We ran PBEsol ΔSCF on r2SCAN+rVV10 geometries on a surface Ni atom (bonded to 3 Si, and to N of the adsorbate; 0.2 Å above the adsorbate-free surface's top heavy atom) beside reacted NF3 (split into N (on Ni and Si) and 3 × F (on Si)) on bare, unpassivated NiSi(010) (space group No. 62, Pnma setting, b shortest) (adsorbed at an areal density of 0.89/nm²) (remark: its lab check passed, but had no case like this; the thin slab distorts; the surface is metastable, as it has a lower form; other products may be lower) and found that its Ni 2p3/2 core-level shift with respect to the substrate line is -1.09 eV.